MnFe3PdNi5 (space group Pmm2) was studied in DFT (PBEsol), where its formation energy per atom equals 0.00 eV/atom.
Within HSE06 hybrid DFT, As1 F6 Rb1 Tl2 (space group Fm-3m, No. 225) is found to have a formation energy per atom of -2.07 eV/atom.
Rh1 W1 (space group Pmma, No. 51) was studied in PET-OMAD-S (machine-learned potential), where its formation energy per atom equals -0.17 eV/atom.
CsAlTe2 (space group Immm) was studied in DFT (PBEsol), where its formation energy per atom equals -0.78 eV/atom.
Al3 Ga1 Pt10 Y2 (space group Amm2, No. 38) was studied in PET-OMat-S (machine-learned potential), where its formation energy per atom equals -1.01 eV/atom.
Fe1 Mn3 Pt4 (space group P2/m, No. 10) was studied in PET-OMat-S (machine-learned potential), where its formation energy per atom equals -0.33 eV/atom.
Within PET-OMat-S (machine-learned potential), Na3Ag3As2 (space group R-3m) is found to have a formation energy per atom of -0.28 eV/atom.
Li3 Na3 Ni1 O6 Zn2 (space group P31m, No. 157) was studied in r2SCAN meta-GGA, where its formation energy per atom equals -1.63 eV/atom.
C21H12OTe2 (space group P2/c) was studied in r²SCAN+D3(BJ), where its formation energy per atom equals 0.04 eV/atom.
Within PET-OMat-S (machine-learned potential), Ti5 Tl3 (space group Cmmm, No. 65) is found to have a formation energy per atom of 0.09 eV/atom.
In experiments on YC2 (tetragonal, I4/mmm), the formation enthalpy is -113 kJ/mol (298 K). Within HSE06 hybrid DFT, yttrium dicarbide (space group C2/c, No. 15) is found to have a formation energy per atom of -0.30 eV/atom.
Ag7 Cu1 (space group P4/mmm, No. 123) was studied in PET-OMAD-S (machine-learned potential), where its formation energy per atom equals 0.03 eV/atom.
La4NiPdN4 (space group Cmmm) was studied in DFT (PBEsol), where its formation energy per atom equals -1.23 eV/atom.
Within PET-OMat-S (machine-learned potential), Hg6 Mg1 Se5 Te2 (space group R3m, No. 160) is found to have a formation energy per atom of -0.29 eV/atom.
CoPt3 (space group Pm-3m) was studied in AM05, where its formation energy per atom equals -0.06 eV/atom.
Li1 Lu1 Sn2 (space group P4/nmm, No. 129) was studied in MS-PBEl (remark: doubtful: it includes the strain energy of another functional's geometry), where its formation energy per atom equals -0.45 eV/atom.
La2Rh4CuBi3 (space group P-4m2) was studied in N12, where its formation energy per atom equals -0.50 eV/atom.
Ag8 Cu1 In3 (space group P3m1, No. 156) was studied in r2SCAN meta-GGA, where its formation energy per atom equals 0.08 eV/atom.
Ta2Co3Al (space group P4/mmm) was studied in TPSS (remark: doubtful: it includes the strain energy of another functional's geometry), where its formation energy per atom equals -0.29 eV/atom.
TlRhS2 (space group R3m) was studied in BEEF-vdW, where its formation energy per atom equals -0.45 eV/atom.
Within PET-OMat-S (machine-learned potential), Ge1 Pb4 S1 Te4 (space group I4mm, No. 107) is found to have a formation energy per atom of -0.33 eV/atom.
Within r2SCAN meta-GGA, dicobalt boride (space group Pnma, No. 62) is found to have a formation energy per atom of -0.11 eV/atom.
Within WC, Pb4SSe2Te (space group Imma) (Imma order with 46% unlike pairs) (remark: doubtful: it includes the strain energy of another functional's geometry) is found to have a formation energy per atom of -0.52 eV/atom.
Cu4 Sc1 Y1 Zr6 (space group I4mm, No. 107) was studied in DFT (PBEsol), where its formation energy per atom equals -0.11 eV/atom.